{"compound": "NaFePO4", "space_group": "P21/c", "method": "r2SCAN+U", "enthalpy of formation [eV/atom]": -2.27}
{"compound": "HgO", "space_group": "#194", "method": "r2SCAN+D4", "enthalpy of formation [eV/atom]": -0.27, "experiment": "HgO (Pnma): formation enthalpy -90.7 kJ/mol (298.15 K, red form)"}